r2SCAN run on YPtGa6 (P4/mmm, No. 123) finished: free-carrier plasma frequency = 5.04 eV, RMS Fermi velocity = 8.24 ×10⁵ m/s, product of resistivity and mean free path = 17.1 ×10⁻¹⁶ Ω m², minimum unscreened plasma frequency = 3.95 eV, highest plasma frequency ω_p in any direction = 5.50 eV, electrical resistivity times electron mean free path (ρ·λ) for transport along the best axis = 14.7 ×10⁻¹⁶ Ω m²
r²SCAN+rVV10 run on CoS (P4/nmm) finished: free-carrier plasma frequency = 4.24 eV, RMS Fermi velocity = 4.52 ×10⁵ m/s, product of resistivity and mean free path = 12.4 ×10⁻¹⁶ Ω m², minimum unscreened plasma frequency = 0.81 eV, highest plasma frequency ω_p in any direction = 5.16 eV, electrical resistivity times electron mean free path (ρ·λ) for transport along the best axis = 8.39 ×10⁻¹⁶ Ω m²
r2SCAN run on Y2Nb2GeSi (P4mm, No. 99) finished: free-carrier plasma frequency = 3.43 eV, RMS Fermi velocity = 5.36 ×10⁵ m/s, product of resistivity and mean free path = 24.0 ×10⁻¹⁶ Ω m², minimum unscreened plasma frequency = 2.24 eV, highest plasma frequency ω_p in any direction = 3.89 eV, electrical resistivity times electron mean free path (ρ·λ) for transport along the best axis = 19.4 ×10⁻¹⁶ Ω m²
r2SCAN run on ScZrNS (R3m, No. 160) finished: free-carrier plasma frequency = 1.87 eV, RMS Fermi velocity = 3.58 ×10⁵ m/s, product of resistivity and mean free path = 52.8 ×10⁻¹⁶ Ω m², minimum unscreened plasma frequency = 1.43 eV, highest plasma frequency ω_p in any direction = 2.05 eV, electrical resistivity times electron mean free path (ρ·λ) for transport along the best axis = 44.6 ×10⁻¹⁶ Ω m²
r2SCAN run on ScRh4CuGa2 (P4/mmm, No. 123) finished: free-carrier plasma frequency = 3.93 eV, RMS Fermi velocity = 4.77 ×10⁵ m/s, product of resistivity and mean free path = 16.2 ×10⁻¹⁶ Ω m², minimum unscreened plasma frequency = 3.55 eV, highest plasma frequency ω_p in any direction = 4.11 eV, electrical resistivity times electron mean free path (ρ·λ) for transport along the best axis = 15.2 ×10⁻¹⁶ Ω m²
r2SCAN run on Sc2Ru3Si4 (C2/c, No. 15) finished: free-carrier plasma frequency = 1.07 eV, RMS Fermi velocity = 1.22 ×10⁵ m/s, product of resistivity and mean free path = 57.2 ×10⁻¹⁶ Ω m², minimum unscreened plasma frequency = 1.00 eV, highest plasma frequency ω_p in any direction = 1.13 eV, electrical resistivity times electron mean free path (ρ·λ) for transport along the best axis = 53.7 ×10⁻¹⁶ Ω m²
r2SCAN run on NaLiSn2S4 (Fmm2) finished: free-carrier plasma frequency = 3.54 eV, RMS Fermi velocity = 9.00 ×10⁵ m/s, product of resistivity and mean free path = 38.9 ×10⁻¹⁶ Ω m², minimum unscreened plasma frequency = 1.58 eV, highest plasma frequency ω_p in any direction = 5.63 eV, electrical resistivity times electron mean free path (ρ·λ) for transport along the best axis = 17.8 ×10⁻¹⁶ Ω m²
r2SCAN run on Mo3Rh4 (Immm, No. 71) finished: free-carrier plasma frequency = 6.19 eV, RMS Fermi velocity = 5.25 ×10⁵ m/s, product of resistivity and mean free path = 7.39 ×10⁻¹⁶ Ω m², minimum unscreened plasma frequency = 4.12 eV, highest plasma frequency ω_p in any direction = 7.42 eV, electrical resistivity times electron mean free path (ρ·λ) for transport along the best axis = 5.22 ×10⁻¹⁶ Ω m²
r2SCAN run on WPdAu (P4/nmm, No. 129) finished: free-carrier plasma frequency = 5.99 eV, RMS Fermi velocity = 7.03 ×10⁵ m/s, product of resistivity and mean free path = 11.3 ×10⁻¹⁶ Ω m², minimum unscreened plasma frequency = 3.98 eV, highest plasma frequency ω_p in any direction = 6.78 eV, electrical resistivity times electron mean free path (ρ·λ) for transport along the best axis = 8.84 ×10⁻¹⁶ Ω m²
r²SCAN+rVV10 run on BaZn3Sb3 (R-3, No. 148) finished: free-carrier plasma frequency = 2.39 eV, RMS Fermi velocity = 4.40 ×10⁵ m/s, product of resistivity and mean free path = 42.9 ×10⁻¹⁶ Ω m², minimum unscreened plasma frequency = 1.41 eV, highest plasma frequency ω_p in any direction = 2.75 eV, electrical resistivity times electron mean free path (ρ·λ) for transport along the best axis = 32.0 ×10⁻¹⁶ Ω m²
r2SCAN run on PrPtSn (Pnma, No. 62) finished: free-carrier plasma frequency = 3.27 eV, RMS Fermi velocity = 4.24 ×10⁵ m/s, product of resistivity and mean free path = 20.9 ×10⁻¹⁶ Ω m², minimum unscreened plasma frequency = 2.61 eV, highest plasma frequency ω_p in any direction = 4.24 eV, electrical resistivity times electron mean free path (ρ·λ) for transport along the best axis = 12.0 ×10⁻¹⁶ Ω m²
r²SCAN+rVV10 run on Na2InNpSe4 (P2/m, No. 10) finished: free-carrier plasma frequency = 1.56 eV, RMS Fermi velocity = 4.24 ×10⁵ m/s, product of resistivity and mean free path = 89.7 ×10⁻¹⁶ Ω m², minimum unscreened plasma frequency = 0.68 eV, highest plasma frequency ω_p in any direction = 2.00 eV, electrical resistivity times electron mean free path (ρ·λ) for transport along the best axis = 49.1 ×10⁻¹⁶ Ω m²
r2SCAN run on CaInGa4 (P6/mmm, No. 191) finished: free-carrier plasma frequency = 6.74 eV, RMS Fermi velocity = 9.93 ×10⁵ m/s, product of resistivity and mean free path = 11.6 ×10⁻¹⁶ Ω m², minimum unscreened plasma frequency = 4.97 eV, highest plasma frequency ω_p in any direction = 7.46 eV, electrical resistivity times electron mean free path (ρ·λ) for transport along the best axis = 9.70 ×10⁻¹⁶ Ω m²
r2SCAN run on CaMg2Cu9 (R-3m) finished: free-carrier plasma frequency = 5.50 eV, RMS Fermi velocity = 7.22 ×10⁵ m/s, product of resistivity and mean free path = 12.4 ×10⁻¹⁶ Ω m², minimum unscreened plasma frequency = 4.79 eV, highest plasma frequency ω_p in any direction = 6.71 eV, electrical resistivity times electron mean free path (ρ·λ) for transport along the best axis = 8.79 ×10⁻¹⁶ Ω m²
r2SCAN run on Ni2CuZn4 (I4/mmm, No. 139) finished: free-carrier plasma frequency = 5.57 eV, RMS Fermi velocity = 6.78 ×10⁵ m/s, product of resistivity and mean free path = 11.4 ×10⁻¹⁶ Ω m², minimum unscreened plasma frequency = 4.26 eV, highest plasma frequency ω_p in any direction = 6.12 eV, electrical resistivity times electron mean free path (ρ·λ) for transport along the best axis = 9.78 ×10⁻¹⁶ Ω m²
r2SCAN run on ZrRhPdZn (F-43m, No. 216) finished: free-carrier plasma frequency = 5.19 eV, RMS Fermi velocity = 5.13 ×10⁵ m/s, product of resistivity and mean free path = 9.78 ×10⁻¹⁶ Ω m²
r²SCAN+U run on TlCuHg2F8 (P-1, No. 2) finished: free-carrier plasma frequency = 0.61 eV, RMS Fermi velocity = 2.23 ×10⁵ m/s, product of resistivity and mean free path = 335 ×10⁻¹⁶ Ω m², minimum unscreened plasma frequency = 0.19 eV, highest plasma frequency ω_p in any direction = 0.95 eV, electrical resistivity times electron mean free path (ρ·λ) for transport along the best axis = 150 ×10⁻¹⁶ Ω m²
r2SCAN run on Mg3TiPd12 (P4/mmm) finished: free-carrier plasma frequency = 4.07 eV, RMS Fermi velocity = 3.18 ×10⁵ m/s, product of resistivity and mean free path = 11.9 ×10⁻¹⁶ Ω m², minimum unscreened plasma frequency = 3.19 eV, highest plasma frequency ω_p in any direction = 4.44 eV, electrical resistivity times electron mean free path (ρ·λ) for transport along the best axis = 10.2 ×10⁻¹⁶ Ω m²
r2SCAN run on NiPdCuZn (F-43m, No. 216) finished: free-carrier plasma frequency = 5.42 eV, RMS Fermi velocity = 8.50 ×10⁵ m/s, product of resistivity and mean free path = 14.2 ×10⁻¹⁶ Ω m²
r2SCAN run on YNiCuIn (F-43m, No. 216) finished: free-carrier plasma frequency = 4.83 eV, RMS Fermi velocity = 4.95 ×10⁵ m/s, product of resistivity and mean free path = 10.9 ×10⁻¹⁶ Ω m²
r2SCAN run on CaNi2Sn2 (C2/m) finished: free-carrier plasma frequency = 4.51 eV, RMS Fermi velocity = 5.28 ×10⁵ m/s, product of resistivity and mean free path = 13.4 ×10⁻¹⁶ Ω m², minimum unscreened plasma frequency = 3.93 eV, highest plasma frequency ω_p in any direction = 5.10 eV, electrical resistivity times electron mean free path (ρ·λ) for transport along the best axis = 10.2 ×10⁻¹⁶ Ω m²
r2SCAN run on Pd7AuGe2 (I4/mmm, No. 139) finished: free-carrier plasma frequency = 4.91 eV, RMS Fermi velocity = 6.48 ×10⁵ m/s, product of resistivity and mean free path = 14.3 ×10⁻¹⁶ Ω m², minimum unscreened plasma frequency = 4.53 eV, highest plasma frequency ω_p in any direction = 5.10 eV, electrical resistivity times electron mean free path (ρ·λ) for transport along the best axis = 13.9 ×10⁻¹⁶ Ω m²
r2SCAN run on rocksalt YbO finished: free-carrier plasma frequency = 1.24 eV, RMS Fermi velocity = 1.30 ×10⁵ m/s, product of resistivity and mean free path = 56.6 ×10⁻¹⁶ Ω m²
r2SCAN run on YPdZn (C2/m) finished: free-carrier plasma frequency = 4.44 eV, RMS Fermi velocity = 4.98 ×10⁵ m/s, product of resistivity and mean free path = 13.8 ×10⁻¹⁶ Ω m², minimum unscreened plasma frequency = 3.39 eV, highest plasma frequency ω_p in any direction = 5.29 eV, electrical resistivity times electron mean free path (ρ·λ) for transport along the best axis = 10.5 ×10⁻¹⁶ Ω m²